When a Si atom (bonded to 2 H and 2 I) of intact adsorbed SiH2I2 on pristine β-Si3N4(0001) (coverage 0.67 × 10¹⁴ cm⁻²) is calculated with r²SCAN ΔSCF on r²SCAN+rVV10 geometries (remark: its lab check passed, but had no case like this; the surface is metastable, as it has a lower form; at best metastable, as a reacted form is lower), the core-level Si 2p3/2 binding energy (from the vacuum level of the adsorbate-free surface, calibrated to one measured line) is 107.84 eV, the core-level Si 2p3/2 binding-energy shift (relative to the substrate's own line) is 1.03 eV, the initial-state part of the Si 2p3/2 shift (relative to the substrate's own line) is 1.56 eV and the final-state (screening) part of the Si 2p3/2 shift (relative to the substrate's own line) is -0.53 eV.